{"formula": "BeGaF5", "sg": "C2/c", "xc": "r²SCAN", "electrons per atom (filled shells, Ga 4s)": 0.4, "band centre from the valence band top (filled shells, Ga 4s) [eV]": -5.39, "electrons per atom (filled shells, Ga 4p)": 0.6, "band centre from the valence band top (filled shells, Ga 4p) [eV]": -3.22, "electrons per atom (filled shells, F 2p)": 5.6, "band centre from the valence band top (filled shells, F 2p) [eV]": -1.58}
{"formula": "(NH4)3Ga2(PO4)3", "sg": "C2/c", "xc": "r²SCAN", "electrons per atom (filled shells, Ga 4p)": 0.8, "band centre from the valence band top (filled shells, Ga 4p) [eV]": -4.97, "electrons per atom (filled shells, P 3p)": 1.1, "band centre from the valence band top (filled shells, P 3p) [eV]": -4.81, "electrons per atom (filled shells, O 2p)": 5.0, "band centre from the valence band top (filled shells, O 2p) [eV]": -2.57}
{"formula": "Ta6Mn5Ru", "sg": "Immm", "xc": "r²SCAN", "resistivity times mean free path along worst axis [×10⁻¹⁶ Ω m²]": 20.4}
{"formula": "Sc5Rh4Pd", "sg": "P4/mmm", "xc": "r²SCAN", "absorption of a small sphere in water (400 to 700 nm) [μm²/μm³]": 24, "absorption of a small sphere in water (700 to 1350 nm) [μm²/μm³]": 6.2}
{"formula": "Fe2InBr8", "sg": "Cm", "xc": "r²SCAN+U+rVV10", "net moment [μB per atom]": 0.00}
{"formula": "BaLa5Zn6", "sg": "Cmmm", "xc": "r²SCAN", "field gradient Vzz (Ba) [×10²¹ V/m²]": 1.13, "field gradient's asymmetry (Ba)": 0.80, "quadrupole coupling size (Ba) [MHz]": 6.46, "highest NQR line (Ba) [MHz]": 3.56}
{"formula": "UBr3F", "sg": "C2/m", "xc": "HSE06", "calculated least direct gap [eV]": 3.11}
{"formula": "TaFeRuIr", "sg": "Pmmm", "xc": "r²SCAN", "states at the Fermi level [per eV per atom]": 0.59}